Calculations on a surface Si atom (bonded to 4 Ni and Si, and to Cl of the adsorbate; level with the adsorbate-free surface's top heavy atom; one of 2 alike) beside intact adsorbed InCl3 on bare NiSi(010), in the setting Pnma, whose b is the shortest axis (coverage 0.89 per nm²) with PBEsol ΔSCF on r2SCAN+rVV10 geometries (remark: its lab check passed, but had no case like this; the thin slab distorts; the surface is metastable, as it has a lower form; partly dissociated, with a bond stretched by over 18%; at best metastable, as a reacted form is lower) yield a Si 2p3/2 binding energy (referenced to the Fermi level, calibrated to one measured line) of 100.06 eV and a XPS chemical shift of Si 2p3/2 from the substrate component of 0.29 eV. Calculations on a surface Si atom (bonded to 3 O, and to O of the adsorbate; 1.7 Å below the adsorbate-free surface's top heavy atom) beside intact adsorbed OH on amorphous SiO2 with 4.1 OH per nm² (coverage 0.69 per nm²) with r2SCAN ΔSCF on r2SCAN+rVV10 geometries (remark: its lab check passed, but had no case like this; one small patch, and a learned potential made the glass; the surface is metastable, as it has a lower form; a bond of the surface opens) yield a binding energy Eb of the silicon 2p3/2 level with respect to the vacuum level of the surface without adsorbates (calibrated to one measured line) of 108.28 eV, a XPS chemical shift of Si 2p3/2 from the substrate component of -0.58 eV, an initial-state contribution to the Si 2p3/2 core-level shift relative to the substrate peak of -0.92 eV and a final-state contribution to the Si 2p3/2 core-level shift relative to the substrate peak of 0.34 eV. Calculations on a Si atom (bonded to 3 C and Cl) of intact adsorbed SiMe3Cl on bare alpha-Al2O3 (1-102) (coverage 0.82 per nm²) with PBEsol ΔSCF on r2SCAN+rVV10 geometries (remark: its lab check passed, but had no case like this; at best metastable, as a reacted form is lower) yield a binding energy Eb of the silicon 2p3/2 level with respect to the vacuum level of the surface without adsorbates (calibrated to one measured line) of 106.85 eV. Calculations on a surface Si atom (bonded to 3 N, and to C of the adsorbate; 0.3 Å above the adsorbate-free surface's top heavy atom) beside reacted aniline (split into C6H6N (on Si) and H (on N)) on bare (10-10) β-Si3N4 (coverage 0.76 per nm²) with HSE06 ΔSCF on r2SCAN+rVV10 geometries (remark: its lab check passed, but had no case like this; other products may be lower) yield a binding energy Eb of the silicon 2p3/2 level with respect to the vacuum level of the surface without adsorbates (calibrated to one measured line) of 108.01 eV and a XPS chemical shift of Si 2p3/2 from the substrate component of 0.58 eV. Calculations on a Si atom (bonded to N and 3 C) of intact adsorbed SiMe3(NMe2) on clean Ta(110) (coverage 0.81 per nm²) with PBEsol ΔSCF on r2SCAN+rVV10 geometries (remark: its lab check passed, but had no case like this) yield a Si 2p3/2 binding energy (referenced to the Fermi level, calibrated to one measured line) of 101.27 eV. With PBEsol ΔSCF on r2SCAN+rVV10 geometries, we obtain for a Si atom (in C6H14NSi; bonded to N, and to 3 Pd of the surface) of reacted SiH3(NiPr2) (split into C6H14NSi (on Pd) and 3 × H (on Pd)) on clean Pd(111) (coverage 0.95 per nm²) (remark: its lab check passed, but had no case like this; other products may be lower) a Si 2p3/2 binding energy (referenced to the Fermi level, calibrated to one measured line) of 99.79 eV. With PBEsol ΔSCF on r2SCAN+rVV10 geometries, we obtain for a surface Si atom (bonded to 2 Si and Ge, and to S of the adsorbate; 0.7 Å below the adsorbate-free surface's top heavy atom) beside intact adsorbed EtSH on pristine Si0.5Ge0.5(100) with buckled dimers in a p(2×2) arrangement (coverage 0.82 per nm²) (remark: its lab check passed, but had no case like this; one random arrangement of the alloy) a binding energy Eb of the silicon 2p3/2 level with respect to the vacuum level of the surface without adsorbates (calibrated to one measured line) of 104.74 eV and a XPS chemical shift of Si 2p3/2 from the substrate component of 0.45 eV. Calculations on a Si atom (bonded to 3 C and Cl) of intact adsorbed SiMe3Cl on clean Pt(111) (coverage 0.94 per nm²) with r2SCAN ΔSCF on r2SCAN+rVV10 geometries (remark: its lab check passed, but had no case like this; at best metastable, as a reacted form is lower) yield a Si 2p3/2 binding energy (referenced to the Fermi level, calibrated to one measured line) of 100.69 eV. With PBEsol ΔSCF on r2SCAN+rVV10 geometries, we obtain for a Si atom (in H8NSi3; bonded to 2 H and N, and to O of the surface) of reacted trisilylamine (split into H8NSi3 (on Cu and O) and H (on Cu)) on bare Cu2O(111) (coverage 0.81 per nm²) (remark: its lab check passed, but had no case like this; another termination may be more stable; the surface is metastable, as it has a lower form; other products may be lower) a binding energy Eb of the silicon 2p3/2 level with respect to the vacuum level of the surface without adsorbates (calibrated to one measured line) of 106.63 eV. With HSE06 ΔSCF on r2SCAN+rVV10 geometries, we obtain for a Si atom (in Cl3Si; bonded to 3 Cl, and to O of the surface) of reacted SiCl4 (split into Cl3Si (on O) and Cl (on Zn)) on fluorinated hexagonal (wurtzite) ZnO(10-10) with a surface F density of 11.9 nm⁻² (coverage 0.75 per nm²) (remark: its lab check passed, but had no case like this; the surface is metastable, as it has a lower form; other products may be lower) a binding energy Eb of the silicon 2p3/2 level with respect to the vacuum level of the surface without adsorbates (calibrated to one measured line) of 110.17 eV. Calculations on a surface Si atom (bonded to 3 Si, and to N of the adsorbate; 2.7 Å below the adsorbate-free surface's top heavy atom; one of 2 alike) beside reacted NF3 (split into N (on Si) and 3 × F (on Si)) on Si(100)-(2×1), with one F on each dimer atom (coverage 0.85 per nm²) with r2SCAN ΔSCF on r2SCAN+rVV10 geometries (remark: other products may be lower) yield a binding energy Eb of the silicon 2p3/2 level with respect to the vacuum level of the surface without adsorbates (calibrated to one measured line) of 106.45 eV, a XPS chemical shift of Si 2p3/2 from the substrate component of 0.91 eV, an initial-state contribution to the Si 2p3/2 core-level shift relative to the substrate peak of 0.70 eV and a final-state contribution to the Si 2p3/2 core-level shift relative to the substrate peak of 0.21 eV. With HSE06 ΔSCF on r2SCAN+rVV10 geometries, we obtain for a Si atom (in Cl3Si; bonded to 3 Cl, and to O of the surface) of reacted SiCl4 (split into Cl3Si (on O) and Cl (on In)) on pristine bixbyite-type In2O3(111) (coverage 0.56 per nm²) (remark: its lab check passed, but had no case like this; other products may be lower) a binding energy Eb of the silicon 2p3/2 level with respect to the vacuum level of the surface without adsorbates (calibrated to one measured line) of 108.90 eV. Calculations on a surface Si atom (bonded to 3 C, and to C of the adsorbate; 0.1 Å above the adsorbate-free surface's top heavy atom) beside reacted SiMe3(NMe2) (split into C4H12NSi (on C and Si) and CH3 (on Si)) on bare (11-20) face of 4H-SiC (coverage 0.93 per nm²) with PBEsol ΔSCF on r2SCAN+rVV10 geometries (remark: its lab check passed, but had no case like this; other products may be lower) yield a binding energy Eb of the silicon 2p3/2 level with respect to the vacuum level of the surface without adsorbates (calibrated to one measured line) of 105.42 eV and a XPS chemical shift of Si 2p3/2 from the substrate component of -0.14 eV. Calculations on a Si atom (bonded to 4 O) of intact adsorbed Si(OEt)4 on Mo(110), with half a layer of O in threefold hollows (2×1) (coverage 0.89 per nm²) with r2SCAN ΔSCF on r2SCAN+rVV10 geometries (remark: its lab check passed, but had no case like this; at best metastable, as a reacted form is lower) yield a Si 2p3/2 binding energy (referenced to the Fermi level, calibrated to one measured line) of 103.01 eV. With r2SCAN ΔSCF on r2SCAN+rVV10 geometries, we obtain for a Si atom (bonded to 3 H and Si; 2.1 Å above the adsorbate-free surface's top heavy atom) of intact adsorbed Si2H6 on fluorinated (001) surface of monoclinic HfO2 with a bridging F coverage of 7.6 nm⁻² (coverage 0.95 per nm²) (remark: its lab check passed, but had no case like this; one of several forms of this termination; the surface is metastable, as it has a lower form) a binding energy Eb of the silicon 2p3/2 level with respect to the vacuum level of the surface without adsorbates (calibrated to one measured line) of 106.28 eV. Calculations on a Si atom (in SiH3; bonded to 3 H, and to 2 Ti of the surface) of the adsorbed product of the step Si2H6 → SiH3* + SiH3* on bare TiN(100) (coverage 0.86 per nm²) with RPBE ΔSCF on r2SCAN+rVV10 geometries (remark: its lab check passed, but had no case like this; the product may have lower forms) yield a Si 2p3/2 binding energy (referenced to the Fermi level, calibrated to one measured line) of 99.94 eV.